According to PBE, the (111) facet of SrNi₂ [Fd-3m, #227] (ISPIN = 1) has a work function of 2.3 eV. At the r2SCAN+rVV10 level, the (110) facet of La₂PtAu [Fm-3m, #225] shows a work function of 2.8 eV. At the r2SCAN level, the (101) surface of CaW2Al4 [I4/mmm] shows a work function of 3.2 eV. At the r2SCAN+rVV10 level, the (011) facet of Zr₂TaNb [Immm, #71] shows a work function of 3.7 eV.